Computed values

Compound & Space group & Case & Theory & Lattice constant a [Å] & Lattice constant b [Å] & Lattice constant c [Å] & Mean distance from the doped site to its 4 nearest neighbours [Å] & Change in volume per atom [%] \\
\hline
SnSiO$_{4}$ & P2, #3 & indium substituting for tin (site 2 of 2), on 1 of 6 sublattice sites & PBE & 5.213 & 5.821 & 9.887 & 2.038 & 0.867 \\